{"formula": "amorphous GeO2 network", "case": "reaction Ge-O + NH3 → Ge-NH2 + H-O of one molecule with one Ge-O bond, breaking one 1.75 Å bond, chosen for its low saddle-point energy, between an attacked Ge with 4 O ligands and a leaving O linking 2 Ge at an angle of 160°", "xc": "PBE0-D3(BJ) on r2SCAN+rVV10 geometries", "remark": "a learned potential made the glass", "theoretical band gap E_g at Γ of the pristine host (no molecule present) [eV]": 5.89, "theoretical reactant-state energy gap of the cell at the Gamma point (molecule alongside) [eV]": 5.62}
{"formula": "Ta-terminated θ-TaN(0001) slab, bare", "case": "etch step CH3F(g) → CH3 (on 3 Ta) + F (on 3 Ta) (CH3F breaking its C-F bond), surface unit cell of 0.89 nm²", "xc": "r2SCAN+rVV10", "remark": "not checked against measurements; its electronic state is in doubt; the surface is metastable, as it has a lower form", "energy of adsorption before the reaction step (negative if bound) [eV]": -0.53, "E(product) − E(separated reactants) [eV]": -4.89}
{"formula": "reaction Rh(CH2CHCH2)(CO)2* → Rh(CH2CHCH2)(CO)* + CO* on Si-terminated MnP-type RhSi(011) (axes b < a < c) precovered with 20.2 Rh per nm²", "case": "1.58 nm² surface supercell", "xc": "rev-vdW-DF2", "remark": "this method missed its lab check on clean surfaces' barriers; an adsorbed state may be short-lived; it may split as it lands; the surface itself rearranges", "activation energy (E_a) relative to the adsorbed reactant state [eV]": 0.18}
{"formula": "clean β-Ga2O3(010) surface", "case": "surface Ga atom (bonded to 3 O, and to Cl of the adsorbate; 0.2 Å below the adsorbate-free surface's top heavy atom; one of 2 alike) beside reacted AlCl3 (split into AlCl2 (on Ga and O) and Cl (on Ga)), adsorbed at a surface density of 0.73 × 10¹⁴ per cm²", "xc": "PBEsol ΔSCF on r2SCAN+rVV10 geometries", "remark": "its lab check passed, but had no case like this; the surface is metastable, as it has a lower form; its calibration, in a metal, may not carry over; other products may be lower", "Ga 2p3/2 BE (vs. E_vac of the adsorbate-free surface, one-point calibration to experiment) [eV]": 1123.06}
{"formula": "rhombohedral AlLaO3", "case": "point defect Ca_{La}, total spin moment of 1 μB in the 0 charge state and 0 μB in the -1 charge state", "xc": "DD-r2SCAN", "remark": "such values missed their lab check", "vertical emission energy for radiative electron capture at charge state 0 [eV]": 4.34, "vertical hole photoionization energy of the defect in charge state 0 [eV]": 1.90}
{"formula": "Ba- and Mo-codoped o-ZrO2 (Pca2₁), Ba at 3.12% and Mo at 3.12% of the cation sublattice", "case": "zero stress, single Zr30BaMoO64 SQS, single domain, axis 1 ∥ long axis, axis 3 ∥ P (fluorite reference)", "xc": "DFT (PBEsol)", "remark": "not checked against measurements; uncertain, as one strain is very soft", "piezoelectric modulus d33 [pm/V]": -3.5, "piezoelectric modulus d31 [pm/V]": -7.4, "piezoelectric modulus d32 [pm/V]": -2.0, "piezoelectric modulus d15 [pm/V]": -4.3, "piezoelectric modulus d24 [pm/V]": 12.4}
{"formula": "vacant O site in amorphous In–Ga–Zn oxide (In:Ga:Zn = 4:1:1)", "case": "174-atom cell, configuration 5", "xc": "HISS", "remark": "a learned potential made the glass; not checked against measurements; a lower path may be missing", "long-range diffusion barrier relative to the most stable site, q = +2 [eV]": 1.36}
{"formula": "amorphous In-Ga-Zn-O (In:Ga:Zn = 1:1:2)", "case": "In atom (with a share of the trapped electrons; neighbours O at 2.14, 2.20 and 2.21 Å; nearest metal Zn at 2.57 Å; 1.72 Å from the defect) at an O vacancy holding one H (charge -1; as H on metal; the missing O was bonded to 1 In, 1 Ga and 2 Zn; nearest metals In at 1.7 Å, Zn at 2.1 Å, Zn at 2.2 Å, Ga at 2.6 Å and Ga at 3.5 Å)", "xc": "LAK ΔSCF on r2SCAN geometries", "remark": "not checked against measurements; a learned potential made the glass; metals trap two of the electrons, and in HSE06 such forms are almost never as stable as charge +1; without the cell's charged background, about 0.2 eV higher per unit of positive charge", "In 3d core-level shift (CLS) from the mean In binding energy in the pristine film [eV]": -0.16}
{"formula": "a single Cu adatom at a B step (with a triangular microfacet) of Ni(111)", "xc": "transition-state theory on r2SCAN+rVV10 with RPBE's prefactor", "remark": "this method missed its lab check on barriers", "jump rate per path over the step edge to the lower terrace at 25 °C [s⁻¹]": 51, "jump rate per path over the step edge to the lower terrace at 100 °C [s⁻¹]": 6800, "jump rate per path over the step edge to the lower terrace at 250 °C [s⁻¹]": 1.8e+06, "jump rate per path over the step edge to the lower terrace at 400 °C [s⁻¹]": 3.9e+07}
{"formula": "a shorted capacitor of tetragonal (P4mm) KNbO3 (001) between TiN(001) electrodes", "case": "16 cation planes thick, ending in NbO2 below and KO above, rock-salt TiN strained to fit the film, started as one domain, polarized away from the top interface", "xc": "r2SCAN+rVV10", "remark": "not checked against measurements", "bulk-averaged out-of-plane polar cation–anion offset Δz_bulk [Å]": 0.14}
{"formula": "interstitial N inside the layer in free-standing monolayer InSe", "xc": "dielectric-dependent range-separated hybrid r2SCAN", "remark": "such values missed their lab check", "(0/+) thermodynamic transition level above the valence band edge [eV]": 0.76, "(0/+) thermodynamic transition level below the conduction band edge [eV]": 2.42, "CTL (+1/0) w.r.t. vacuum [eV]": -6.19, "(−/0) thermodynamic transition level above the valence band edge [eV]": 1.79, "(−/0) thermodynamic transition level below the conduction band edge [eV]": 1.39, "CTL (0/-1) w.r.t. vacuum [eV]": -5.15}
{"formula": "Cu (fcc) sigma-3 (111)[1-10] symmetric tilt grain boundary containing Be", "case": "0.66 nm² per solute atom", "xc": "DFT (r2SCAN)", "remark": "this method missed its lab check", "min E_seg vs. substitutional solute in bulk Cu (E_seg < 0: segregation favored) [eV]": -0.01}